Simulation summary

intermetallic Ti5Pd (P4/mmm) was studied in r2SCAN+rVV10, where its ρ equals 5.80 g/cm3, its formation energy ΔE_cp relative to the most competing phases equals 55 meV/atom, its cohesive energy per atom equals 5.01 eV per atom and its density of states at the Fermi level equals 1.16 per eV per atom.
intermetallic Hf2Zn3 (Cmcm) was studied in r²SCAN, where its ρ equals 10.69 g/cm3, its formation energy ΔE_cp relative to the most competing phases equals 22 meV/atom, its cohesive energy per atom equals 3.68 eV per atom and its density of states at the Fermi level equals 0.63 per eV per atom.
PuNi3-type GdFe3 was studied in r²SCAN, where its ρ equals 8.45 g/cm3, its formation energy ΔE_cp relative to the most competing phases equals -6 meV/atom, its cohesive energy per atom equals 4.51 eV per atom and its density of states at the Fermi level equals 0.69 per eV per atom.
Th (thorium) (Fm-3m) was studied in r²SCAN, where its ρ equals 12.00 g/cm3, its cohesive energy per atom equals 5.92 eV per atom and its density of states at the Fermi level equals 1.157 per eV per atom. In the lab, it shows a density of 11.72 g/cm³ (α, face-centred cubic, 298 K) and a cohesive energy of 137.5 kcal/mol (α, A1, heat of sublimation at 298 K).
Within r²SCAN, WC-type tantalum carbide (P-6m2) (ISPIN = 1) is found to have a ρ of 13.93 g/cm3, a cohesive energy per atom of 8.03 eV per atom and a density of states at the Fermi level of 0.795 per eV per atom. Measurements on TaC (B1, Fm-3m) find a cohesive energy of 1635 kJ/mol. Measurements on TaC (NaCl type, Fm-3m) find a density of 14.65 g/cm³ (X-ray).
Co8Si15P (F-43m) (ISPIN = 1) was studied in r²SCAN, where its ρ equals 5.13 g/cm3, its cohesive energy per atom equals 5.03 eV per atom and its density of states at the Fermi level equals 0.309 per eV per atom.
the silver cadmium indium sulfide AgCdInS3 (Cc) was studied in r²SCAN, where its ρ equals 4.79 g/cm3, its formation energy ΔE_cp relative to the most competing phases equals 12 meV/atom and its cohesive energy per atom equals 3.16 eV per atom.
Within r²SCAN, the palladium gallium antimonide Pd2GaSb (P21/c) is found to have a ρ of 9.38 g/cm3, a formation energy ΔE_cp relative to the most competing phases of 33 meV/atom, a cohesive energy per atom of 3.91 eV per atom and a density of states at the Fermi level of 0.29 per eV per atom.
Within r2SCAN+rVV10, Li2C2 (lithium carbide) (Immm) is found to have a ρ of 1.36 g/cm3, a formation energy ΔE_cp relative to the most competing phases of 21 meV/atom and a cohesive energy per atom of 4.73 eV per atom. In the lab, Li2C2 (Immm) shows a density of 1.3 g/cm³ (orthorhombic).
Nb3Mo (P4/mmm) was studied in r²SCAN, where its ρ equals 8.98 g/cm3, its formation energy ΔE_cp relative to the most competing phases equals 10 meV/atom, its cohesive energy per atom equals 6.30 eV per atom and its density of states at the Fermi level equals 1.01 per eV per atom.
the cesium zinc bromide CsZnBr3 (C2/c) was studied in r2SCAN+rVV10, where its ρ equals 4.32 g/cm3, its formation energy ΔE_cp relative to the most competing phases equals 33 meV/atom and its cohesive energy per atom equals 2.83 eV per atom.
the barium strontium oxide BaSr4O5 (C2/m) was studied in r2SCAN+rVV10, where its ρ equals 5.31 g/cm3, its formation energy ΔE_cp relative to the most competing phases equals 17 meV/atom and its cohesive energy per atom equals 5.41 eV per atom.